GdRe4Si2 in Pnnm by r2SCAN → Gd-site Vzz -4.87 ×10²¹ V/m², ηQ(Gd) 0.95, magnitude of e²qQ/h at the Gd site 150 MHz, highest ν_NQR(Gd) 85.4 MHz, Si-site Vzz 2.20 ×10²¹ V/m², ηQ(Si) 0.54
monoclinic C12H14Br2CdN2 in P21/c by r2SCAN+rVV10 → average Bader volume per N atom 13.9 Å^3, average Bader volume per H atom 6.6 Å^3, average Bader volume per Cd atom 16.4 Å^3, average Bader volume per C atom 10.3 Å^3, average Bader volume per Br atom 36.3 Å^3